Calculated properties

Formula; Space group; Case; Method; Remark; Effective mass of electrons [m_0]
HfTiO4; P-4m2; at 6 GPa; DFT-LDA; doubtful; 0.92
Cu3NbSe2S2; Cmm2; -; DFT-LDA; doubtful; 1.09
tetragonal BaO2; I4/mmm; -; GGA-PBE; -; 0.59
Sc3Al2N5; Immm; +3% shear strain between [100] and [001]; GGA-PBEsol; -; 0.35